Within LDA, r-TiO2 (rutile phase) ((001) film at 25% of the full misfit strain on WO2, space group I-4, ideal rutile axes with a ≤ b, single domain, T = 0 K, constant strain) (remark: the same calculation in r2SCAN+rVV10 missed its lab check; its symmetry isn't settled; undoped rutile TiO2 comes out much too soft) is found to have a directionally averaged static relative permittivity εr of 298, a static εr perpendicular to the film surface of 451, a total (electronic + ionic) dielectric constant along a of 221, a static relative permittivity along the b axis of 221 and a zero-frequency relative permittivity for E ∥ c of 451.

Within PBEsol, KTaO3 (perovskite) ((001) film at +2% biaxial strain, space group Amm2, pseudocubic axes a ≤ b, single domain at 0 K and fixed strain) (remark: the same calculation in r2SCAN+rVV10 missed its lab check; the cell is polar, so this may be a frozen ferroelectric's response; the soft mode is very sensitive to the pseudopotentials) is found to have a directionally averaged static relative permittivity εr of 43.1, a static εr perpendicular to the film surface of 52.2, a total (electronic + ionic) dielectric constant along a of 38.5, a static relative permittivity along the b axis of 38.6 and a zero-frequency relative permittivity for E ∥ c of 52.2.

Within PBEsol, Pca2₁ Hf0.75Zr0.25O2 with 3.12% Ba on cation sites, compensated by vacancies on 1.56% of O sites (zero stress, one Hf23Zr8BaO63 special quasirandom structure (SQS)) is found to have a one third of the trace of the static dielectric tensor at fixed strain of 23.5, an εaa(0) at fixed strain, a being the long axis of 21.2, a strain-clamped static dielectric constant εbb of 25.1 and a static dielectric tensor component ε33 at fixed strain, with 3 along the polar axis c of 24.4.

Within PBEsol, monoclinic (P21/c) HfO2 with Ce on 6.25% of the cation sites (clamped to the polar phase's (001) plane at +1% biaxial strain, in its own lowest orientation, one quasi-random Hf30Ce2O64 cell) (remark: not checked against measurements) is found to have a one third of the trace of the static dielectric tensor at fixed strain of 19.8, a clamped static out-of-plane κ for the long axis along the film normal and the 2-fold axis in the film plane of 16.5, an ε∞ (mean) of 5.14, an ε_min^S (static, smallest principal value) of 16.3, an intermediate principal static dielectric constant at constant strain of 21.1 and a highest principal component of the static clamped-strain permittivity of 22.0.

Within LDA, Ge-substituted Pca2₁ ZrO2, 6.25% of cation sites ((001) film, biaxial strain ε = -1%, one quasi-random cation arrangement in a Zr30Ge2O64 cell) (remark: not checked against measurements) is found to have a one third of the trace of the static dielectric tensor at fixed strain of 24.9, a static dielectric constant normal to the film at fixed strain of 28.7, an ε∞ (mean) of 5.45, an εaa(0) at fixed strain, a being the long axis of 19.9, a strain-clamped static dielectric constant εbb of 26.0 and a static dielectric tensor component ε33 at fixed strain, with 3 along the polar axis c of 28.7.

monoclinic (P21/c) HfO2 with Y on 12.5% of the cation sites and compensating vacancies on 3.12% of the O sites, with the dopants clustered on neighbouring sites (variable-cell relaxation to zero stress, Hf28Y4O62 supercell) was studied in r²SCAN+rVV10, where its one third of the trace of the static dielectric tensor at fixed strain equals 16.8, its ε_min^S (static, smallest principal value) equals 14.5, its intermediate principal static dielectric constant at constant strain equals 17.2 and its highest principal component of the static clamped-strain permittivity equals 18.8.

Within PBEsol, tetragonal (P42/nmc) HfO2 with Ba on 3.12% of the cation sites and compensating vacancies on 1.56% of the O sites (clamped to the polar phase's (111) plane at 0% biaxial strain, in its own lowest orientation, one quasi-random Hf31BaO63 cell) (remark: the same calculation in r2SCAN+rVV10 missed its lab check; the tetragonal cell is distorted, and is tetragonal only on average) is found to have a one third of the trace of the static dielectric tensor at fixed strain of 31.3, a clamped out-of-plane static dielectric constant, with the fourfold axis tilted about 55° from the normal of 30.8, an ε_min^S (static, smallest principal value) of 27.0, an intermediate principal static dielectric constant at constant strain of 30.0 and a highest principal component of the static clamped-strain permittivity of 37.0.

ZrO2:La (6.25 cat%) in the monoclinic P21/c phase with compensating V_O on 1.56% of sites (in-plane cell vectors of the polar phase's (001) plane scaled by +3% biaxial strain, own orientation of lowest energy, one special quasi-random Zr30La2O63 cell) was studied in r2SCAN (remark: not checked against measurements), where its one third of the trace of the static dielectric tensor at fixed strain equals 21.7, its strain-clamped static permittivity along the film normal, with both the long axis and the twofold axis in the plane of the film equals 23.8, its ε∞ (mean) equals 4.79, its ε_min^S (static, smallest principal value) equals 18.6, its intermediate principal static dielectric constant at constant strain equals 22.7 and its highest principal component of the static clamped-strain permittivity equals 23.8.

rutile TiO2 with 7 Ge for Ti in 8 formula units (one quasi-random cell, stress-free, space group Immm, the ideal rutile cell's axes a ≤ b, single domain at 0 K and fixed strain) was studied in LDA (remark: the same calculation in r2SCAN+rVV10 missed its lab check; undoped rutile TiO2 comes out much too soft), where its directionally averaged static relative permittivity εr equals 17.9, its total (electronic + ionic) dielectric constant along a equals 19.9, its static relative permittivity along the b axis equals 19.9 and its zero-frequency relative permittivity for E ∥ c equals 13.9.

Within HSE06, monoclinic (P21/c) HfO2 with La on 6.25% of the cation sites, Ce on 3.12% of the cation sites and compensating vacancies on 1.56% of the O sites (stress-free, one quasi-random Hf29La2CeO63 cell) is found to have a one third of the trace of the static dielectric tensor at fixed strain of 18.8, an ε_min^S (static, smallest principal value) of 16.1, an intermediate principal static dielectric constant at constant strain of 19.3 and a highest principal component of the static clamped-strain permittivity of 20.9.

Within r2SCAN, monoclinic (P21/c) ZrO2:Ce, 6.25% cation substitution, dopants in successive adjacent cation planes perpendicular to the polar phase's c direction (variable-cell relaxation to zero stress, Zr30Ce2O64 supercell) is found to have a one third of the trace of the static dielectric tensor at fixed strain of 20.9, an ε_min^S (static, smallest principal value) of 17.5, an intermediate principal static dielectric constant at constant strain of 21.8 and a highest principal component of the static clamped-strain permittivity of 23.5.

Ce-substituted Pca2₁ Hf0.5Zr0.5O2, 6.25% of cation sites ((111) film, biaxial strain ε = -3%, one quasi-random cation arrangement in a Hf15Zr15Ce2O64 cell) was studied in LDA (remark: not checked against measurements), where its one third of the trace of the static dielectric tensor at fixed strain equals 23.5, its static dielectric constant normal to the film at fixed strain equals 24.9, its ε∞ (mean) equals 5.51, its εaa(0) at fixed strain, a being the long axis equals 20.0, its strain-clamped static dielectric constant εbb equals 24.5 and its static dielectric tensor component ε33 at fixed strain, with 3 along the polar axis c equals 26.0.

Within LDA, anatase TiO2:In,Ta (4 In and 4 Ta at Ti sites, 8-formula-unit cell) (energetically most favorable arrangement found, stress-free cell (P2/c), referred to ideal anatase axes with a ≤ b, mechanically clamped single-domain response at 0 K) (remark: the same calculation in r2SCAN+rVV10 missed its lab check) is found to have a directionally averaged static relative permittivity εr of 11.7, a total (electronic + ionic) dielectric constant along a of 12.1, a static relative permittivity along the b axis of 12.1 and a zero-frequency relative permittivity for E ∥ c of 11.0.

(Ga, Ta) co-doped monoclinic ZrO2 (P21/c) with 3.12% Ga and 3.12% Ta on the cation sites (zero stress, one Zr30GaTaO64 special quasirandom structure (SQS)) was studied in r²SCAN+rVV10, where its one third of the trace of the static dielectric tensor at fixed strain equals 20.1, its ε_min^S (static, smallest principal value) equals 16.4, its intermediate principal static dielectric constant at constant strain equals 21.1 and its highest principal component of the static clamped-strain permittivity equals 22.7.

Pca2₁ ZrO2 with 12.5% Sm on cation sites, compensated by vacancies on 3.12% of O sites (zero stress, one Zr28Sm4O62 special quasirandom structure (SQS)) was studied in HSE06 (remark: a more distorted form of the stress-free polar phase is lower), where its one third of the trace of the static dielectric tensor at fixed strain equals 26.4, its εaa(0) at fixed strain, a being the long axis equals 20.8, its strain-clamped static dielectric constant εbb equals 26.5 and its static dielectric tensor component ε33 at fixed strain, with 3 along the polar axis c equals 31.8.

Within r2SCAN, tetragonal P42/nmc Hf0.5Zr0.5O2 co-doped with Nb on 12.5% of cation sites and N on 6.25% of anion sites (zero stress, one Hf14Zr14Nb4O60N4 special quasirandom structure (SQS)) (remark: the same calculation in r2SCAN+rVV10 missed its lab check; the tetragonal cell is distorted, and is tetragonal only on average) is found to have a one third of the trace of the static dielectric tensor at fixed strain of 56.7, an ε_min^S (static, smallest principal value) of 19.0, an intermediate principal static dielectric constant at constant strain of 68.3 and a highest principal component of the static clamped-strain permittivity of 82.8.

a TiO2/GeO2 superlattice (anatase structure, (001) orientation) (2 and 2 cation planes in turn, stress-free, space group P21/m, the ideal anatase cell's axes a ≤ b, single domain at 0 K and fixed strain) was studied in LDA (remark: the same calculation in r2SCAN+rVV10 missed its lab check), where its directionally averaged static relative permittivity εr equals 18.0, its static dielectric constant along the stacking direction equals 12.7, its total (electronic + ionic) dielectric constant along a equals 18.4, its static relative permittivity along the b axis equals 23.0 and its zero-frequency relative permittivity for E ∥ c equals 12.7.

Within r2SCAN, the noncentrosymmetric orthorhombic Pca2₁ polymorph of ZrO2 ((001)-oriented film, +3% biaxial strain) (remark: not checked against measurements) is found to have a one third of the trace of the static dielectric tensor at fixed strain of 30.4, a static dielectric constant normal to the film at fixed strain of 31.6, an ε∞ (mean) of 5.01, an εaa(0) at fixed strain, a being the long axis of 22.2, a strain-clamped static dielectric constant εbb of 37.5 and a static dielectric tensor component ε33 at fixed strain, with 3 along the polar axis c of 31.6.

Within PBEsol, polar orthorhombic (Pca21) ZrO2 with Ca on 3.12% of the cation sites, compensating vacancies on 1.56% of the O sites and uncompensated vacancies on 3.12% of the O sites (stress-free, one quasi-random Zr31CaO61 cell) (remark: not checked against measurements) is found to have a one third of the trace of the static dielectric tensor at fixed strain of 27.3, an ε∞ (mean) of 5.96, an εaa(0) at fixed strain, a being the long axis of 22.8, a strain-clamped static dielectric constant εbb of 28.2 and a static dielectric tensor component ε33 at fixed strain, with 3 along the polar axis c of 30.8.

(Y, Ta) co-doped monoclinic HfO2 (P21/c) with 6.25% Y and 6.25% Ta on the cation sites (in-plane cell vectors of the polar phase's (001) plane scaled by +2% biaxial strain, own orientation of lowest energy, one special quasi-random Hf28Y2Ta2O64 cell) was studied in r²SCAN+rVV10 (remark: not checked against measurements), where its one third of the trace of the static dielectric tensor at fixed strain equals 17.9, its strain-clamped static permittivity along the film normal, with both the long axis and the twofold axis in the plane of the film equals 20.5, its ε∞ (mean) equals 4.58, its ε_min^S (static, smallest principal value) equals 14.8, its intermediate principal static dielectric constant at constant strain equals 18.2 and its highest principal component of the static clamped-strain permittivity equals 20.6.

polar orthorhombic (Pca21) HfO2 with Y on 6.25% of the cation sites and compensating vacancies on 1.56% of the O sites ((001) film at +1% biaxial strain, one quasi-random Hf30Y2O63 cell) was studied in LDA (remark: not checked against measurements), where its one third of the trace of the static dielectric tensor at fixed strain equals 22.0, its static dielectric constant normal to the film at fixed strain equals 22.2, its ε∞ (mean) equals 5.08, its εaa(0) at fixed strain, a being the long axis equals 19.6, its strain-clamped static dielectric constant εbb equals 24.2 and its static dielectric tensor component ε33 at fixed strain, with 3 along the polar axis c equals 22.2.

Within LDA, Be-substituted rocksalt MgO (1 Be_Mg per 16-f.u. cell) (sp. gr. R3m, zero-stress lattice held fixed, one domain at 0 K, pseudocubic a, b, c from shortest to longest) (remark: the same calculation in r2SCAN+rVV10 missed its lab check; r2SCAN+rVV10 misses the rise in permittivity seen in real (Be,Mg)O films) is found to have a directionally averaged static relative permittivity εr of 9.96, a total (electronic + ionic) dielectric constant along a of 9.96, a static relative permittivity along the b axis of 9.96 and a zero-frequency relative permittivity for E ∥ c of 9.96.

(In, Nb) co-doped monoclinic ZrO2 (P21/c) with 6.25% In and 6.25% Nb on the cation sites (zero stress, one Zr28In2Nb2O64 special quasirandom structure (SQS)) was studied in PBEsol, where its one third of the trace of the static dielectric tensor at fixed strain equals 21.5, its ε_min^S (static, smallest principal value) equals 17.3, its intermediate principal static dielectric constant at constant strain equals 22.7 and its highest principal component of the static clamped-strain permittivity equals 24.5.

monoclinic (P21/c) ZrO2 with La on 3.12% of the cation sites and Cl on 1.56% of the anion sites (stress-free, one quasi-random Zr31LaO63Cl cell) was studied in r2SCAN, where its one third of the trace of the static dielectric tensor at fixed strain equals 21.0, its ε_min^S (static, smallest principal value) equals 17.4, its intermediate principal static dielectric constant at constant strain equals 21.8 and its highest principal component of the static clamped-strain permittivity equals 23.9.